Calculated properties

Formula	Symmetry	Method	ΔHf [eV/atom]
PtFe2Ni5	Cmmm	DFT-PBEsol	-0.09